rev-vdW-DF2 predicts that CH3 on aluminum-terminated RuAl(100) with a pre-existing acetylacetonate (acac) coverage of 2.5 per nm² (1.61 nm² cell, acac: acetylacetonate) has a nearest surface Al distance from adsorbate C of 2.02 Å and a r(C–H) within the adsorbate of 1.10 Å.
TASK on r2SCAN geometries gives cubic SrTiO3 (Pm-3m) doped with Zr on 3.7% of the Ti sites (6.2×10²⁰ cm⁻³) (non-SOC calculation, ordered array of neutral impurities, host at its undoped r2SCAN lattice constants) (remark: not checked against measurements; forms that distort the whole host were lower) a v_doped/v_undoped (conduction band velocity, supercell folding corrected, at the filling level for one electron per dopant) of 1.02, an unfolded CB spectral weight at EF assuming 1 e⁻ per dopant of 81 %, a Zr contribution to the conduction band at the energy reached by filling it with one electron per dopant of 0.2 % and a projected weight of the undoped conduction band on the atom to be replaced, at the level one electron per dopant would reach of 3.6 %.
rev-vdW-DF2 gives Pt(CH3)2(CO)2 adsorbed on Si-terminated PtSi(011) (axes b < a < c) precovered with 5.7 I per nm² (1.58 nm² cell) (remark: this method missed its lab check on clean surfaces; the surface itself rearranges) a surface binding energy of the adsorbate, Eb (negative if bound) of -0.43 eV.
PBEsol on r2SCAN+rVV10 geometries gives a free-standing (110)-cut membrane of rutile-structured TiO2 (P42/mnm) comprising 6 cationic layers (dopants in the middle layers: 1 Al for Ti and 1 interstitial H in a bare 2×1 cell of 38 Å²) (remark: not checked against measurements) a solution energy (taking up corundum and H2O and giving off rutile TiO2) of 0.044 eV per Al and an absolute change in vacuum-level offset upon doping of 0.20 eV.
r²SCAN predicts that Ga incorporated on the N sublattice in niobium(III) nitride (NbN) [P-6m2] (remark: not checked against measurements) has a solution energy of Ga relative to bulk Ga and N2 of 7.93 eV.
HSE06 on r2SCAN geometries gives a Zn atom (neighbours O at 1.91 and 1.93 Å; H at 1.64 Å; nearest metal Zn at 2.57 Å; 1.64 Å from the defect) at an O vacancy with one H 2.9 Å away (charge -1; as H on metal; the missing O was bonded to 4 Zn; the metals nearest to the vacant site are Zn at 1.1 Å, Zn at 1.6 Å, Zn at 2.2 Å, Zn at 3.2 Å and Zn at 3.3 Å) in a-InGaZnO (In:Ga:Zn = 1:1:4) (remark: such values missed their lab check; a learned potential made the glass; metals trap two of the electrons, and in HSE06 such forms are almost never as stable as charge +1; includes a lasting rearrangement of the glass) a ⁶⁷Zn C_Q of 33.7 MHz and an electric field gradient asymmetry parameter of 0.05.
optB88-vdW//rev-vdW-DF2 gives SiH2Cl2 adsorbed on Si-terminated MnP-type RhSi(011) (axes b < a < c) precovered with 17.7 F per nm² (1.58 nm² cell) (remark: the same calculation in rev-vdW-DF2 missed its lab check on clean surfaces; the surface itself rearranges; the layer rearranges into a lower form than its reference; an adsorbed state may be short-lived; the layer has a lower arrangement that the search missed; may include a further rebuilding of the surface) a surface binding energy of the adsorbate, Eb (negative if bound) of -0.46 eV and a change in adsorption energy relative to the clean surface (positive = weaker binding) of 0.09 eV.
HSE gives C on O's site next to Sr on Hf's site in monoclinic HfO2 [P21/c] (in its lowest form at each charge) (remark: not checked against measurements) a relaxation volume for q = -1, EF at the VBM of 16.5 Å3 and a relaxation volume ΔV_rel of the -1 charge state, Fermi energy at the conduction band edge of 16.4 Å3.
r²SCAN gives a Zn atom (bonded to 4 O; 3.45 Å from the defect) at interstitial H (charge -1; as H on metal; nearest metals Ga at 1.6 Å, Zn at 1.8 Å, Ga at 3.1 Å, In at 3.2 Å and Ga at 3.3 Å) in amorphous In-Ga-Zn oxide (In:Ga:Zn = 1:3:2) (remark: such values missed their lab check; a learned potential made the glass; usually not the lowest form at this charge) a ⁶⁷Zn C_Q of -21.2 MHz and an electric field gradient asymmetry parameter of 0.61.
r2SCAN+rVV10 on rev-vdW-DF2 geometries gives an ordered monolayer of the alkene C9H10 (Ge-H* + R-CH=CH2 → Ge-CH2CH2R*, R = benzyl) on H/Ge(100)-(2×1) (1 H on each dimer atom) (surface density 3.13 molecules per nm², 2 in each cell) (remark: this kind of calculation missed its lab check; such changes were mostly too negative) a vacuum level shift ΔE_vac on coating, excluding band bending of -0.65 eV.
HSE06 ΔSCF on r2SCAN+rVV10 geometries predicts that a C atom (bonded to H and 2 C; one of 5 alike) of intact adsorbed aniline on clean (100) surface of MgO (surface coverage 0.71 nm⁻²) (remark: not checked against measurements) has a core-electron binding-energy shift of C 1s relative to C bonded to H and 2 C in aniline vapour, averaged over 5 such atoms of -0.30 eV.
r2SCAN+rVV10 predicts that wurtzite Zn0.67Mg0.33O with Sc on 8.33% of the cation sites and compensating vacancies on 4.17% of the cation sites (stress-free, one quasi-random Zn26Mg16Sc4O48 cell) has a crystallographic density of 4.483 g/cm3, an effective polar-mode frequency perpendicular to the c-axis of 443 cm⁻¹ and an effective polar phonon frequency (∥ c) of 295 cm⁻¹.
r2SCAN+rVV10 predicts that zinc-blende-type GaN alloyed with Zn and W at cation fractions of 6.25% and 2.08%, respectively (σ = 0, single SQS configuration, Ga44Zn3WN48) has a crystal volume per cation-sublattice site of 22.82 Å3.
HSE06 on r2SCAN geometries gives an O atom (bonded to 1 Ga and 3 Zn; 3.15 Å from the defect) at interstitial H (charge -1; as H on metal; nearest metals Zn at 1.7 Å, Zn at 1.9 Å, Zn at 2.0 Å, Zn at 3.1 Å and Zn at 3.4 Å) in a-InGaZnO (In:Ga:Zn = 1:3:6) (remark: such values missed their lab check; a learned potential made the glass; usually not the lowest form at this charge; includes a lasting rearrangement of the glass) a ¹⁷O QCC (C_Q) of -2.65 MHz.
HSE gives Ni on a lattice site in cubic diamond (carbon) (charge -2, spin 1, about C3v symmetry, nucleus: Ni with 4 C at 1.77 to 1.78 Å, part of the defect and with the most spin) (remark: not checked against measurements) a NQCC of ⁶¹Ni of -78.3 MHz and an asymmetry parameter η of 0.00.
r²SCAN gives the W-C pair (W on Ru's site and interstitial C) in Ru [P63/mmc] (96-site supercell, 3.60 Å apart, sharing 2 host neighbours, C beside 6 Ru) an excess relaxation volume of the pair over the two separated defects combined of 0.0 Å3, a largest displacement among the host lattice atoms of 0.12 Å, a partial charge on tungsten from Bader analysis of 0.88 e, a shortest tungsten-ruthenium distance of 2.63 Å, an off-center displacement of W of 0.03 Å and a partial charge on carbon from Bader analysis of -0.84 e.
rev-vdW-DF2 gives Mo(N(CH3)2)4 adsorbed on Mo(110) precovered with 5.7 CH3 per nm² (A = 1.75 nm²) (remark: this method missed its lab check on clean surfaces; an adsorbed state may be short-lived) a change in adsorption energy relative to the clean surface (positive = weaker binding) of 3.37 eV.
r²SCAN gives vanadium incorporated on the Si sublattice in disilicon dinitride oxide (Si2N2O) [Cmc2_1] (net spin moment: 1 μB for charge 0, 2 μB for charge -1) (remark: such barriers missed their lab check, and real ones can be far lower) a classical e⁻ capture barrier (CCD curve crossing, q_initial = 0) of 1.03 eV, a ΔEb for e⁻ capture (Marcus), initial charge state 0 of 0.97 eV, a classical hole-capture energy barrier from the crossing of the configuration-coordinate curves, initial charge -1 of 1.38 eV and a hole capture barrier from Marcus theory (initial charge state -1) of 1.24 eV.
HSE06-D3(BJ)//r2SCAN+rVV10 gives the etch step (*Si)3SiCl + H2O(g) + H2O(g) → (*Si)3Si(OH) + HCl(g) + H2O(g) (H2O replacing Cl, with a second H2O as the proton's relay) on Si(111), with one Cl on each top Si atom (1.15 nm² cell) (remark: r2SCAN+rVV10 missed its lab check on barriers) an ETS − E_separated reactants of 0.57 eV.
r2SCAN+rVV10 predicts that WCl5 on the clean bixbyite In2O3(111) surface (undissociated, 0.56 molecules/nm²) (remark: the gap nearly closes, so it's sensitive to the cell and method; at best metastable, as a reacted form is lower in r2SCAN+rVV10) has a net charge of the adsorbed species by Bader partitioning of -0.29 e, a shift in the local vacuum level above the surface upon adsorption of 0.67 eV and an absolute Hirshfeld spin moment of the adsorbate of 0.99 μ_B.
ωB97X-D3(BJ) predicts that gaseous Nb(O)Et3⁻ (doublet, anion of: triethyloxoniobium) has a Nb–O interatomic distance of 1.735 Å, a length of the shortest bond between central Nb and ligand C of 2.218 Å, a largest Nb–C separation between centre and ligand of 2.258 Å, a smallest angle between two Nb–C bonds at the same Nb atom of 100 deg, a max. bond angle C-Nb-C of 112 deg and a smallest C–Nb–O bond angle of 104 deg.
r2SCAN+rVV10//rev-vdW-DF2 predicts that CH3C(CH2)NCH2* → CH3C(CH2)NCH* + H* on the Ni/Si-terminated NiSi(010) surface (lattice parameters b < a < c) (remark: not checked against measurements) has a surface reaction energy ΔE, each adsorbate in its own cell of 0.51 eV.
rev-vdW-DF2 predicts that Ir in place of one Rh atom 4.0 Å below the Rh(110) surface has a height h of Ir above the top atoms of the bare surface of -3.95 Å, a deviation of the iridium atom from the regular lattice position of 0.00 Å, a closest iridium–rhodium contact distance of 2.66 Å, a QTAIM charge of Ir of -0.10 e and a largest atomic displacement in the host lattice of 0.01 Å.
HSE gives P on Si's site next to Ti on Si's site in β-Si3N4 [P63/m] (in its lowest form at each charge) (remark: the supercell may bias an open shell's anisotropy; not checked against measurements) a P_min (q = 0), lowest principal value of the elastic dipole tensor Pij (P > 0 for expansion) of 3.6 eV, an intermediate eigenvalue of the elastic dipole tensor in charge state 0 (positive for lattice expansion) of 9.4 eV and a largest principal value of the elastic dipole tensor in charge state 0 (positive for lattice expansion) of 15.9 eV.